First-principles data

Calculations on the reaction MoO2Cl2 → MoO2Cl* + Cl* at a full inhibitor layer of butanethiol (bound by BuSH → C4H9* + S* + ½ H2; 2.7 per nm²), less one molecule per cell, on clean (110) surface of tungsten (surface cell area 1.48 nm², p = 10 Pa) with transition-state theory on r²SCAN+rVV10 (remark: not checked against measurements; an upper limit; with estimated vibrations) yield a log10 of the reaction probability per impingement at T = 400 °C of 0.0. Calculations on the reaction Mo(PhEt)2 → Mo(PhEt)* + PhEt* (Mo(PhEt)2 = bis(ethylbenzene)molybdenum) at a full inhibitor layer of bis(dimethylamino)dimethylsilane (bound by SiMe2(NMe2)2 → SiC4H12N* + C2H6N*; 1.1 per nm²), less one molecule per cell, on bare TiN(100) (1.78 nm² cell, gas at 10 Pa) with transition-state theory on optB88-vdW//r²SCAN+rVV10 (remark: not checked against measurements; a structure isn't fully relaxed; from a constrained structure, not a true saddle; with estimated vibrations) yield a log10 of the reaction probability per impingement at T = 250 °C of 0.0. With transition-state theory on r²SCAN+rVV10, we obtain for the reaction [C4H9O3P]H* + Mo(NtBu)2(NMe2)2 → [C4H9O3P]Mo(NtBu)2(NMe2)* + HNMe2 (Mo(NtBu)2(NMe2)2 = bis(tert-butylimido)bis(dimethylamido)molybdenum) at a full inhibitor layer of butylphosphonic acid (bound by BuPO3H2 + OH* → PC4H10O3* + H2O; 5.4 per nm²) on amorphous Al2O3 film surface with an areal OH density of 7.2/nm² (surface cell area 1.11 nm², p = 10 Pa) (remark: not checked against measurements; one patch of a glass that a learned potential made; the reference layer relaxed to a lower form; the slab has a lower form; with estimated vibrations) a log10 of the reaction probability per impingement at T = 250 °C of -11.4.